First-principles data

Calculations on orthorhombic Bi₂O₆Te in Cmce (-2% (100) biaxial strain) with MACE-MPA-0+D3(BJ) (machine-learned potential) yield an E(ε) − E(0) of 7.635 meV atom⁻¹ and an average in-plane normal stress (+ tensile, − compressive) of -4.544 GPa.
With HSE06+D3, we obtain for cinnabar (mercury sulfide) (+1.5% (112̄0) biaxial strain) an E(ε) − E(0) of 1.008 meV atom⁻¹ and an average in-plane normal stress (+ tensile, − compressive) of 0.484 GPa.